Computed values

Pt5TlAs in P4/mmm by DFT-r2SCAN → density 17.77 g/cm³, energy above competing phases 35 meV/atom, cohesive energy 4.94 eV/atom, states at Fermi level 0.17 per eV per atom
Be1 Ge2 N4 Zn1(110) surface in Pc by DFT-r2SCAN (remark: may be polar) → surface energy 2.0 J/m2
K6 O7 Ti2(100) surface in P2₁/c by DFT-r2SCAN → surface energy 0.4 J/m2
Ta3Co5 in R-3m by DFT-r2SCAN → bulk modulus 223 GPa
Cd2 Mg1 Te3 in Cc by r2SCAN+rVV10 → volume 34 Å³/atom
Ag2 Ge1 S3 in Cmc2₁, Cd(Ge) by r2SCAN, against HSE06's band edges → defect's donor level, below the conduction-band bottom 1.02 eV, defect's acceptor level, above the valence-band top 0.78 eV, defect's deepest level, from the nearer band edge 0.78 eV
In1 S3 Sc1(001) surface in I4₁/amd, slab: large by the study of adsorption in HSE06+D4 (starting from r2SCAN's structures) (remark: at this coverage) → adsorption energy of H by HSE06+D4 0.94 eV
WC-type HfS in P-6m2 by DFT-r2SCAN → density 10.22 g/cm³, energy above competing phases -153 meV/atom, cohesive energy 6.39 eV/atom, states at Fermi level 0.06 per eV per atom